First-principles data

| compound | symmetry | case | method | remark | result |
|---|---|---|---|---|---|
| excess Na atom in non-crystalline Zr41Si11N48 | - | relaxed from the largest voids, mean over sites | r²SCAN | a learned potential made the glass | electrons lost by Na at its resting site (Bader analysis) 0.81 e; Bader volume of Na at its equilibrium site 8.1 Å³; m_Na at the local minimum 0 μB; relaxed NN distance around Na 2.43 Å |
| β-Si3N4(0001) surface terminated with 6.0 NH2 and 6.0 NH per nm² | - | gain peak (mostly the scissor of NH2 bonded to Si) in the infrared difference spectrum (after less before, reacting groups only, field normal to the surface, 20 cm-1 line width) of the step N-HfCl(NH2)2* + NH3 → N-Hf(NH2)3* + HCl (earlier: HfCl4 binds at N-H and loses Cl as HCl, then NH3 replaces the grafted group's Cl with NH2, releasing HCl (twice)), 1.5 nm² cell | r2SCAN+rVV10 | such values missed their lab check in r2SCAN+rVV10; the product may have lower forms | harmonic wavenumber 1577 cm-1 |
| one chlorine atom introduced into the amorphous Mo2C structure | - | in one cell, at the highest saddle of the easiest endless path, with nearby atoms Mo 2.34, Mo 2.39, Mo 2.39, Mo 2.53, C 2.64, Mo 2.87 Å away | r²SCAN | a learned potential made the glass; no mode is imaginary here, as the unstable one also moves the host | ν_min of the three Cl modes (host fixed) 257 cm-1; frozen-host Cl vibrational frequency ν_2 (second of three in ascending order) 262 cm-1; highest of the three normal-mode frequencies of chlorine in a rigid host 351 cm-1 |
| Cl–Si(111) (one Si–Cl bond per top-layer atom) | - | surface Si atom (bonded to 3 Si, and to Si of the adsorbate; 1.9 Å below the adsorbate-free surface's top heavy atom) beside reacted Si2H6 (split into SiH3 (on Si) and ClH3Si (with Cl from the slab, with no bond to the surface)), coverage 0.87 per nm² | PBEsol ΔSCF on r2SCAN+rVV10 geometries | its lab check passed, but had no case like this; other products may be lower | Si 2p3/2 binding energy (referenced to the vacuum level of the adsorbate-free surface, calibrated to one measured line) 105.06 eV; XPS chemical shift of Si 2p3/2 from the substrate component -0.08 eV |
| Hf on Si's site near the interface of orthorhombic Hf0.5Zr0.5O2(100) on amorphous SiO2 | - | 1.2 Å into the amorphous SiO2 from interface 2, at a site bonded to 4 O | HSE | one site in one model; shallow levels aren't counted; its rebonding leaves an atom further out short of a bond | thermodynamically stable charge state at E_F = E_VBM of orthorhombic Hf0.5Zr0.5O2 2 e; stable charge q for E_F at the CBM of orthorhombic Hf0.5Zr0.5O2 0.00 e |
| amorphous Ga-Zn mixed oxide with a molar Ga-to-Zn ratio of 5:1 | - | O atom (of a hydroxyl; neighbours Ga at 1.89 Å (which has 5 O), Ga at 1.89 Å (4 O); H at 1.001 Å; 1.0 Å from the defect) at interstitial H (charge -1; as a hydroxyl; nearest metals Ga at 2.4 Å, Ga at 2.5 Å, Ga at 2.5 Å, Ga at 2.6 Å and Zn at 2.6 Å) | HSE06 ΔSCF on r2SCAN geometries | a learned potential made the glass; metals trap two of the electrons; includes a lasting rearrangement of the glass; without the cell's charged background, about 0.2 eV higher per unit of positive charge | ΔBE(O 1s) relative to the O mean in the defect-free film 1.26 eV |
| tantalum nitride | No. 189 | Pd diffusion by exchange with a vacancy, on Ta's site, paired with a vacancy of Ta | RPBE on r2SCAN geometries | not checked against measurements; may not be converged with the cell's size | E_b(solute–vacancy), with E_b > 0 for attraction -0.09 eV |
| reaction Ni(dmap)2* + H* → Ni(dmap)* + Hdmap* on Al-terminated Ni2Al3(10-11) | - | Hdmap: 1-dimethylamino-2-propanol, dmap: 1-dimethylamino-2-propoxide | r2SCAN+rVV10//rev-vdW-DF2 | this method puts whole depositions too far uphill | surface reaction energy ΔE, each adsorbate in its own cell 0.94 eV |
| interstitial H near the interface of nitrided SiO2 on the polar faces of 4H-SiC | - | 0.3 Å into the amorphous SiO2 from interface 2, the C face, (000-1), of 4H-SiC against nitrided SiO2, bonded to 1 N at charge +1, bonded to 1 C at charge -1 | HISS | one site in one model; includes a wider rearrangement of the stack; its rebonding leaves an atom further out short of a bond; the same calculation in HSE06 missed its lab check | U_eff = E(q+1) + E(q−1) − 2E(q) at q = 0 0.10 eV |
| RuF4* → RuF3* + F* on C-precovered, Al-terminated RuAl(100) (7.4 C/nm²) | - | 1.07 nm² cell | harmonic transition-state theory on optB88-vdW//rev-vdW-DF2 | the same calculation in rev-vdW-DF2 missed its lab check on clean surfaces' barriers; the surface itself rearranges; the layer rearranges into a lower form than its reference; the layer has a lower arrangement that the search missed; counts from the reactant's rearranged layer; the search may have missed a lower arrangement of the layer; further bonds break past the saddle | log10 k_f(200 °C) in s⁻¹ 9.9; log10 k_f(300 °C) in s⁻¹ 10.5; log10 k_f(400 °C) in s⁻¹ 11.0 |
| Al-terminated NiAl(100) with one Ni atom 1.4 Å below the surface replaced by Zn | - | - | RPBE on rescaled rev-vdW-DF2 geometries | the same calculation in rev-vdW-DF2 missed its lab check on pure metals | energy change on moving the impurity to this site from an equivalent site 4.3 Å below the surface -0.04 eV |
| the gas-phase dissociation VEt3(OH) → VEt3 + OH | - | - | ωB97M-V//ωB97X-D3(BJ) | not checked against measurements | energy required to break the bond at T = 0 K 4.25 eV |
| substrate-free TiO2 film (tetragonal rutile, P42/mnm) with (110) orientation and 6 layers of cations | - | 2×1 cell, bare, doped with 2 Nd for Ti and 1 O vacancy per 38 Å² cell, dopants in the outermost cation layer | r2SCAN+rVV10 | not checked against measurements; the k-mesh can miss a band edge; 4f levels left out | ionisation energy at the face closer to the dopants 7.60 eV; IE (face away from the dopants) 7.51 eV; electron affinity of the surface near the dopants 5.38 eV; electron affinity of the far surface 5.30 eV; calculated band gap (counting any surface states) 2.22 eV |
| pristine Rh(111) | - | ordered monolayer of the thiol C2H6S (R-SH → RS* + ½ H2, R = ethyl), 5.36 molecules per nm², 1 per cell | rev-vdW-DF2 | this kind of calculation missed its lab check; such changes were mostly too negative | work function change upon coating -1.87 eV |
| a-InGaZnO4 at a low density of 5.24 g/cm³ | - | hydroxyl's O at interstitial H (charge -1; with two electrons trapped on metals) | r²SCAN | such values missed their lab check; a learned potential made the glass; some sites may ionize in a larger cell; some sites aren't minima in HSE06; most sites include a lasting rearrangement of the glass; most sites are probably less stable than at charge +1 | absolute value of C_Q(¹⁷O), averaged over the 7 sites with 1 In + 1 Zn coordination 6.57 MHz; absolute value of C_Q(¹⁷O), averaged over the 4 sites with 1 In + 2 Zn coordination 5.97 MHz |
| amorphous multicomponent oxide with In, Ga and Zn cations in a mole ratio of 4:1:1 | - | O atom (bonded to 3 In and 1 Zn; 3.84 Å from the defect) at an O vacancy holding one H (charge +1; as H on metal; the missing O was bonded to 3 In; nearest metals In at 2.1 Å, In at 2.2 Å, In at 2.9 Å, In at 3.7 Å and In at 3.7 Å) | HSE06 on r2SCAN geometries | such values missed their lab check; a learned potential made the glass | ¹⁷O quadrupole coupling C_Q (eQV_zz/h) -1.48 MHz |